## TiWAlC [P-3m1]
PBEsol results
electron-phonon resistivity at 300 K: 19.2 μΩ-cm

## Ba2Pd2SiGe5 [Amm2], +3.6% shear strain between [010] and [100]
r2SCAN results
mean density of states in a window of roughly ±0.2 eV centred on EF: 0.351 states/eV per atom
shear stress τ: 0.958 GPa

## HfPtGe2 [P4/nmm]
PBEsol results
remark: without LO-TO splitting
maximum zone-center phonon frequency (no LO-TO splitting): 216 cm^-1

## Sc2RuAl [Fm-3m]
TPSS results
mean density of states in a window of roughly ±0.2 eV centred on EF: 0.554 states/eV per atom
mean carrier speed at the Fermi energy: 4.607 10⁵ m/s

## HfZrCu [P4/mmm]
HSE06 results
remark: doubtful: the average over energy may be far from the value at the Fermi level itself, and can even change the other way
mean density of states in a window of roughly ±0.2 eV centred on EF: 0.419 states/eV per atom

## AgAuZnGeSe4 [I-4]
LDA results
volume: 23.4 Å³/atom

## In2Al3PAs4 [I-4m2]
PBEsol results
remark: doubtful
mean high-frequency relative permittivity: 10.92
direction-averaged n(0): 3.304

## Hf3ZrCl8 [R3m]
HSE06+D3 results
volume: 21.1 Å³/atom